{"formula": "rhombohedral ScTi2Zn9", "sg": "R-3m, No. 166", "xc": "DFT-r2SCAN", "states at the Fermi level [per eV per atom]": 0.33}
{"formula": "hexagonal ScNi3Ga2", "sg": "P6/mmm, No. 191", "xc": "DFT-r2SCAN", "states at the Fermi level [per eV per atom]": 0.48}
{"formula": "Pd12Pt3In", "sg": "P4/mmm", "xc": "DFT-r2SCAN", "states at the Fermi level [per eV per atom]": 1.37}
{"formula": "monoclinic MoCr2Pt8", "sg": "C2/m, No. 12", "xc": "DFT-r2SCAN", "states at the Fermi level [per eV per atom]": 0.84}
{"formula": "cubic La5Rh3Al2", "sg": "I2_13, No. 199", "xc": "DFT-r2SCAN", "states at the Fermi level [per eV per atom]": 0.98}
{"formula": "monoclinic MgIn2Sn6", "sg": "C2/m, No. 12", "xc": "DFT-r2SCAN", "states at the Fermi level [per eV per atom]": 0.043}
{"formula": "tetragonal ZrMn2Ge2", "sg": "I4/mmm, No. 139", "xc": "DFT-r2SCAN", "states at the Fermi level [per eV per atom]": 0.47}
{"formula": "tetragonal Au7ZnIn2Sb2", "sg": "I4/mmm, No. 139", "xc": "DFT-r2SCAN", "states at the Fermi level [per eV per atom]": 0.36}
{"formula": "tetragonal YSc5Pd4", "sg": "P4/mmm, No. 123", "xc": "DFT-r2SCAN", "states at the Fermi level [per eV per atom]": 0.78}
{"formula": "monoclinic HfPd8Ga2", "sg": "C2/m, No. 12", "xc": "DFT-r2SCAN", "states at the Fermi level [per eV per atom]": 0.43}
{"formula": "rhombohedral Zr2SbSe2", "sg": "R-3m, No. 166", "xc": "r²SCAN+rVV10", "states at the Fermi level [per eV per atom]": 0.54}
{"formula": "tetragonal Nb5Ge3", "xc": "DFT-r2SCAN", "states at the Fermi level [per eV per atom]": 0.41}
{"formula": "hexagonal ZrAlB4", "sg": "P6/mmm, No. 191", "xc": "DFT-r2SCAN", "states at the Fermi level [per eV per atom]": 0.19}
{"formula": "cubic ScNi4Pt", "sg": "F-43m, No. 216", "xc": "DFT-r2SCAN", "states at the Fermi level [per eV per atom]": 0.96}
{"formula": "tetragonal Cu3FeS4", "sg": "I-42m, No. 121", "xc": "DFT-r2SCAN", "states at the Fermi level [per eV per atom]": 0.47}
{"formula": "tetragonal Sc2ZrAuN", "sg": "P4/mmm, No. 123", "xc": "DFT-r2SCAN", "states at the Fermi level [per eV per atom]": 0.59}